Simulation summary

Formula & System & Theory & Remark & Ratio of free-hole concentration to dopant concentration \\
\hline
heavily zinc-doped BAs (F-43m, 1.1×10²¹ dopant atoms/cm³ on 3.12% of the boron sites) & regularly spaced neutral dopants, constrained to the pristine r2SCAN cell, no SO coupling & LAK on r2SCAN geometries & not checked against measurements & 1 \\